dielectric-dependent range-separated hybrid r2SCAN run on free-standing 2H-WSe2 monolayer with an Cr interstitial inside the layer (remark: the same atoms are lower as another defect; such values missed their lab check) finished: (1+/2+) charge transition level above the VBM = 0.17 eV, (1+/2+) charge transition level below the CBM = 2.41 eV, ε(+2/+1) − E_vac = -5.60 eV, (0/1+) charge transition level above the VBM = 1.10 eV, donor ionization energy (0/1+) = 1.48 eV, ε(+1/0) − E_vac = -4.67 eV
r2SCAN + Boltzmann transport with electron-phonon scattering run on CaAu in No. 63, b > c > a (remark: this method missed its lab check) finished: phonon-limited electrical resistivity along a at 295 K = 21.8 μΩ cm, phonon-limited electrical resistivity along b at 295 K = 18.4 μΩ cm, c-axis phonon-limited resistivity at 295 K = 9.94 μΩ cm, phonon-limited electrical resistivity at 295 K from the direction-averaged conductivity = 14.9 μΩ cm, carrier mean free path of the electrons at 295 K, as the ρλ product over the electron-phonon resistivity = 9.19 nm
transition-state theory on rev-vdW-DF2//r2SCAN+rVV10 (no better than guessing on published processes) run on bare Si(100), with buckled dimers (p(2×2)) versus dried amorphous SiO2, with strained, exposed Si and 1.4 free OH per nm², initial uptake of Ge2H6 with no inhibitor, precursor at 10 Pa (remark: this method missed its lab check on sticking probabilities; first steps on ideal surfaces, not a film's selectivity; one patch of a glass that a learned potential made; the limits are for a further step that takes 1 s or no time; the slab has a lower form; this approach missed its lab check on selectivity) finished: lower bound on log10 S at 400 °C (S being the uptake rate on bare Si divided by that on dried SiO2) = 6.4, lower bound on log10 S at 500 °C (S being the uptake rate on bare Si divided by that on dried SiO2) = 5.1, lower bound on log10 S at 600 °C (S being the uptake rate on bare Si divided by that on dried SiO2) = 3.4, high end of the range of log10 uptake rate ratios for bare Si over dried SiO2 at 400 °C = 9.2, high end of the range of log10 uptake rate ratios for bare Si over dried SiO2 at 500 °C = 8.5, high end of the range of log10 uptake rate ratios for bare Si over dried SiO2 at 600 °C = 10.0
GGA-PBEsol run on Ni3Si in Pm-3m, off-center N on Si's site (remark: not checked against measurements) finished: E_f − E_f,min for N sites, Ni-rich limit bounded by zero native defect formation energy = 0.30 eV, E_f − E_f,min for N sites, Si-rich limit bounded by zero native defect formation energy = 2.11 eV, formation energy above that of the most favorable N site, for chemical potentials at the middle of their allowed range = 1.21 eV
r2SCAN+rVV10 run on H-covered In0.5Ga0.5P(001)-2×2, band of the wag of PH2 bonded to P (one mode per cell) at the reacting site after the step PH3(g) + H* → PH2* + H2(g) (at a surface P atom; with one H on each dimer), cell covering 1.3 square nanometres (remark: not checked against measurements; the product may have lower forms) finished: per-cell infrared absorption intensity for light polarized normal to the surface = 1.1 km/mol
r2SCAN ΔSCF on HSE06 geometries run on bilayer of a-ZrO2 on top of a-Al2O3, O atom (bonded to 3 Al at 1.76 to 1.83 Å; 2.4 Å from the defect's centre; 3.8 Å into the amorphous Al2O3 from the interface) at an O vacancy (charge +2; 3.1 Å into the amorphous Al2O3 from the interface) in a stack (remark: atoms' shifts narrowly missed their lab check; one small model of the interface; includes a wider rearrangement of the stack; atoms move off their sites; the defect has rebonded away from its first site) finished: ΔBE (O 1s, same atom, with defect minus without) = 0.91 eV
r2SCAN-D4//PBE0-D3(BJ) run on the gas-phase reaction [Mo(OMe)5]2 → 2 Mo(OMe)5 (remark: not checked against measurements; a ground state's spin is unsure) finished: 298 K dissociation enthalpy = 133.2 kJ mol⁻¹
RPBE on rescaled r2SCAN geometries run on RhAl in No. 221 (remark: not checked against measurements) finished: area-normalized bulk ballistic conductance G_bal/A along [111] at 300 K = 0.427 ×10¹⁵ S/m²
rev-vdW-DF2 run on loss of one H atom from adsorbed COOH to the surface, forming CO2* and H*, on Al-terminated RuAl(100) (remark: this method missed its lab check) finished: activation barrier relative to the adsorbed reactant = 1.26 eV
r2SCAN+rVV10 run on wurtzite GaN doped with 37.5% Sc on the cation sites, zero stress, one Ga30Sc18N48 SQS supercell, coherent switching path through the planar layered-hexagonal structure (remark: not checked against measurements) finished: switching barrier Eb = 166.1 meV per formula unit, energy difference between the reversed and initial states at fixed dopant positions = -0.8 meV per formula unit
HISS run on substitutional tungsten defect (W_In) near the interface of bixbyite In2O3(001) capped with amorphous Al2O3, distance to interface 1: 0.9 Å, bixbyite In2O3 side (remark: one site in one model; shallow levels aren't counted) finished: ground-state defect charge q for εF at the valence-band maximum of In2O3 (bixbyite) = 3 e, q_stable (EF = E_CBM of bixbyite In2O3) = 2 e
PBEsol on HSE06 geometries run on polar orthorhombic HfO2 in No. 29, V(Hf)-V(O) pair, charge -3, spin 1/2, on the O site with 3 Hf at a mean 2.10 Å, about C1 symmetry, nucleus: Hf with 7 O at 2.04 to 2.27 Å, 3.52 Å from the atom with the most spin (remark: the electron may be partly the host's own) finished: N↑ − N↓ in the atom's Voronoi cell = 0.014 electrons
optB86b-vdW on r2SCAN geometries run on Nb in Im-3m, Si migration by the vacancy mechanism, on Nb's site, paired with a vacancy of Nb (remark: the same calculation in r2SCAN missed its lab check on differences between solutes) finished: Ea for diffusion, equilibrium cv = 3.20 eV, Q at fixed vacancy concentration = 0.40 eV
PBE0-D3(BJ)//ωB97X-D3(BJ) run on OH⁻ formation from SnH3(OH) by gas-phase DEA with loss of neutral SnH3 (remark: not checked against measurements) finished: 0 K thermochemical threshold energy = 2.12 eV
HSE06 (relaxed in HSE06) run on O interstitial in amorphous InGaZnO4, at a site where it rests at charge 0 as a peroxide ion, with O bonded to Ga at 1.95 Å, In at 2.29 Å, and O bonded to Ga at 1.90 Å, Zn at 1.97 Å (remark: a learned potential made the glass; not checked against measurements, and a related check on crystals missed; one site in one model) finished: (1-/0) charge transition level below the CBM = 0.28 eV, (2-/1-) charge transition level below the CBM = 1.43 eV, (2-/0) charge transition level above the VBM = 1.67 eV, acceptor ionization energy (1-/0) = 2.24 eV, (2-/1-) charge transition level above the VBM = 1.10 eV
LAK on r2SCAN geometries run on non-crystalline In–Ga–Zn oxide with [In]:[Ga]:[Zn] = 2:1:1, O atom (of a hydroxyl; neighbours Zn at 2.04 Å (which has 4 O), Zn at 2.18 Å (4 O), In at 2.18 Å (6 O); H at 0.989 Å; 0.99 Å from the defect) at interstitial H (charge -1; as a hydroxyl; nearest metals In at 2.5 Å, Zn at 2.5 Å, In at 2.6 Å, In at 2.6 Å and Zn at 2.7 Å) (remark: such values missed their lab check; a learned potential made the glass; metals trap two of the electrons, and in HSE06 such forms are almost never as stable as charge +1) finished: ¹⁷O NMR quadrupolar coupling parameter C_Q = -4.95 MHz, asymmetry ηQ of the quadrupole coupling tensor = 0.66
ωB97M-V//ωB97X-D3(BJ) run on process GaHI2(g) + e⁻ → GaI2(g) + H⁺(g) + 2e⁻ (remark: not checked against measurements) finished: 0 K thermochemical threshold energy = 16.49 eV
optB88-vdW//rev-vdW-DF2 run on elementary step SiI3OC(CH3)(CHC(CH3)(O))* → acac* + SiI3* over the Ni/Si-terminated NiSi(111) slab, acac: acetylacetonate (remark: the same calculation in rev-vdW-DF2 missed its lab check; a lower, chelated state may have been missed; only an estimate, as no saddle converged) finished: activation barrier relative to the adsorbed reactant = 0.54 eV
optB88-vdW//rev-vdW-DF2 run on the reaction N2* → 2 N* on Si-terminated NiSi2(111) (remark: not checked against measurements) finished: reaction energy E_rxn, non-interacting separate adsorbates = 0.97 eV
RPBE//r2SCAN+rVV10 run on YF3 (010), reaction Y* + 3 F* + 3 Al(CH3)3(g) → Y vacancy + Y(CH3)3(g) + 3 AlF(CH3)2(g) at a top Y atom (originally bonded to 8 F), simulation cell with a 1.66 nm² cross-section parallel to the surface (remark: r2SCAN+rVV10 missed its lab check on which materials etch) finished: net reaction energy per atom removed = 5.39 eV
scalar-relativistic MP2 run on isolated neutral Mn–As atom pair, lowest electronic state found, classical scattering, repulsive part of the potential, vs. center-of-mass energy (remark: not checked against measurements; less sure, as one determinant describes the pair poorly) finished: σMT(E = 100 eV) = 3.73 Å², σMT(E = 300 eV) = 2.31 Å², σMT(E = 1000 eV) = 1.19 Å²
r2SCAN on r2SCAN+rVV10 geometries run on half-monolayer (2×1) phase of O in triply coordinated sites on Mo(110), O atom (in C5O5W; bonded to C; O-C 1.13 Å) of reacted W(CO)6 (split into C5O5W (on Mo and O) and CO (on Mo)), at a coverage of 0.89/nm² (remark: other products may be lower) finished: atoms-in-molecules (AIM) charge on O in the ground state = -1.11 e, Bader atomic charge q(O) in the core-hole final state, hole charge counted = -0.72 e, screening electrons gained by the adsorbate with the core hole (Bader count, which overstates charge transfer) = 0.85
ωB97M-V/C-PCM//B3LYP-D4 run on aqueous cleavage of the Si-N bond of Si(NH2)2F-NHSiH3 (a cluster model of silicon nitride) by water (helped by acetic acid), with 3 extra explicit water molecules and 1 M etchant, via an associative route (remark: this method missed its lab check; probably overstates the barrier, as another protonated group would leave first; ωB97M-V's Si-N barriers are far below those from measured etch rates) finished: maximum Gibbs energy rise from the reactants or any on- or off-path minimum to a later transition state at 25 °C = 42.3 kJ mol⁻¹, log10 of the reaction rate per bond in 1/s from the Eyring equation at 25 °C with 1 M etchant = 5.4
r2SCAN meta-GGA run on 4H-SiC in P63mc, interstitial H next to interstitial O, 4H polytype, charge -1, Cs symmetry, local vibrational mode: the highest of 4, mainly a stretch of Si-H (remark: the structure may be metastable in r2SCAN) finished: H→D isotope shift of the defect's harmonic vibrational frequency = -606.6 cm^-1, harmonic H/D frequency ratio with the defect's H replaced by D = 1.396